First-principles data

A surface W atom (bonded to 10 W, and to I of the adsorbate; level with the adsorbate-free surface's top heavy atom; one of 4 alike) beside reacted SiH2I2 (split into SiH2 (on W) and 2 × I (on W)) on uncovered (110) face of tungsten (coverage 0.88 per nm²) was studied in RPBE ΔSCF on r2SCAN+rVV10 geometries (remark: its lab check passed, but had no case like this; other products may be lower), where its W 4f7/2 BE (vs. E_F, one-point calibration to experiment) equals 31.19 eV and its W 4f7/2 chemical shift referenced to the substrate's own W 4f7/2 line equals -0.20 eV. The etch step (*Si)3SiH + HCl(g) → (*Si)3SiCl + H2(g) (HCl replacing H) on Si(111) with every top Si atom bearing a single H (1.15 nm² cell) was studied in ωB97M-V//r2SCAN+rVV10 (remark: not checked against measurements), where its adsorption energy E_ads prior to reaction, with negative values for exothermic adsorption equals -0.12 eV, its energy of the separated products relative to the separated reactants equals -0.84 eV, its reaction energy with products still adsorbed, relative to the separated reactants equals -0.88 eV and its desorption energy of the gaseous reaction product equals 0.04 eV.